Simulation summary

1. gas-phase reaction Ru(C4H6)(CO)3 → Ru(C4H6)(CO)2 + CO, C4H6: butadiene: PBE0-D3(BJ) d(Ru-C) to the leaving ligand in the reactant 1.912 Å, total bond order to the leaving ligand (Wiberg-Mayer analysis) 0.89, relaxed bond stiffness (inverse compliance) of the bond being cleaved 268 N/m, Bader charge of the leaving ligand in the reactant -0.17 e, unrelaxed electronic dissociation energy 211 kJ mol⁻¹
2. the gas-phase reaction Ru(CO)4(PH3) → Ru(CO)3(PH3) + CO: PBE0-D3(BJ) d(Ru-C) to the leaving ligand in the reactant 1.932 Å, total bond order to the leaving ligand (Wiberg-Mayer analysis) 0.84, relaxed bond stiffness (inverse compliance) of the bond being cleaved 263 N/m, Bader charge of the leaving ligand in the reactant -0.16 e, unrelaxed electronic dissociation energy 235 kJ mol⁻¹